Simulation summary

Formula  System  Theory  Remark  Result
pristine Ru(0001)  band of the rock of CH3 bonded to C (the highest in wavenumber of 4 such; one mode per cell) at the reacting site after the step AlMe2(OiPr) → AlMe(OiPr)* + Me*, lateral cell size 1.0 nm²  r2SCAN+rVV10  the product may have lower forms  weight of the assigned motion in the band 70 %
the reaction HCHO* → CH2* + O* on Rh(111) precovered with 3.0 CH2CHCH2 per nm²  1.01 nm² cell  harmonic transition-state theory on r2SCAN+rVV10//rev-vdW-DF2  the same calculation in rev-vdW-DF2 missed its lab check on clean surfaces' barriers; the slab's lower magnetic state isn't used  log10(kf/s⁻¹) at 200 °C 1.5; log10(kf/s⁻¹) at 300 °C 3.5; log10(kf/s⁻¹) at 400 °C 5.0; lg(k_rev/s⁻¹) at 300 °C, site-normalised, unit coverages -0.2
bare (001) surface of monoclinic HfO2  surface Hf atom (bonded to 5 O, and to O of the adsorbate; 0.8 Å below the adsorbate-free surface's top heavy atom) beside adsorbed atomic O, coverage 0.95 × 10¹⁴ cm⁻²  r2SCAN+rVV10  the surface is metastable, as it has a lower form  min. Hf-O bond distance 2.02 Å; length of the longest hafnium–oxygen bond 2.19 Å; d(Hf–O_ads) 2.31 Å
LaCl3(10-10)  reaction La(tfac)* + 2 Cl* → La vacancy + LaCl2(tfac)(g) (tfac = trifluoroacetylacetonate) at a top La atom (originally bonded to 8 Cl), 1.96 nm² cell  r2SCAN+rVV10  not checked against measurements  energy cost of releasing the etch product from the surface into the gas phase 4.55 eV
Ti-doped Zn2SnO4 (P4122) with 6.25% of the Sn sites substituted (7.7×10²⁰ cm⁻³)  neutral dopants arranged periodically, fixed undoped r2SCAN cell, without spin-orbit interaction  DFT (r2SCAN)  not checked against measurements  ΔE_VBM (doped minus undoped, host cores aligned) -0.002 eV; unfolded spectral weight of the valence band maximum 99 %; Ti share of the VB edge 0.1 %; doping-induced conduction band edge shift (aligned at the host cores) 0.081 eV; Bloch character retained by the conduction band edge 97 %; CBM weight on Ti 0.3 %
bare Al(111)  ordered monolayer of the thiol C11H22S (R-SH → RS* + ½ H2, R = undec-10-enyl)  optB88-vdW on rev-vdW-DF2 geometries  not checked against measurements; a thicker slab binds a little more weakly; a small difference, which magnifies errors  energy change per molecule added on taking the packing density from 3.63 to 4.15 per nm² (negative if energy is released) -2.4 eV; energy change per molecule added on taking the packing density from 4.15 to 4.84 per nm² (negative if energy is released) -1.9 eV
bare AlN(10-10)  B atom (in BF2; bonded to 2 F, and to N of the surface) of reacted BF3 (split into BF2 (on Al and N) and F (on Al)), coverage 1.08 per nm²  r2SCAN on r2SCAN+rVV10 geometries  other products may be lower; less sure, as electrons probably drifted into a level that the hole pulls down  final-state partial charge on B from Bader analysis, including the charge of the core hole 1.84 e; gain in QTAIM electron population of the adsorbate due to the core hole (exaggerates the charge transfer) 1.01
Si  defect pair of a substitutional Au impurity and a substitutional Sb impurity, charge -1, spin 1/2, about Cs symmetry, nucleus: Si with 4 Si at 2.32 to 2.36 Å, 3.84 Å from the atom with the most spin, mean of 2 alike  DD-PBE0 on HSE06 geometries  the isotropic part lacks core polarization  ²⁹Si isotropic hf coupling (Axx + Ayy + Azz)/3 -18.0 MHz; anisotropic ²⁹Si hyperfine constant b (A∥ = a + 2b) -2.48 MHz